Simulation summary

DD-r2SCANH run on Hg₄P₆N₁₂O [#217] finished: calculated band gap = 2.70 eV
DD-RSH-CAM run on thiourea (CH₄N₂S) [#62] finished: calculated band gap = 6.47 eV
HSE06 run on LiAgHgSnS3Te [P1] finished: calculated band gap = 1.31 eV
HSE06 run on CoPd₃ [#166], at 15 GPa finished: calculated band gap = 0.00 eV
HSE06+D3(BJ) run on C₁₀H₁₀F₄N₂Zn [#14] finished: calculated band gap = 3.79 eV
r2SCAN run on La₂NiZn₃ [#25] finished: calculated band gap = 0.00 eV
HSE06 run on MgTi₂B₆ [#191] finished: calculated band gap = 0.00 eV
TASK run on Ga2Al2PSb3 [P1], P1 order with 50% unlike pairs finished: calculated band gap = 1.67 eV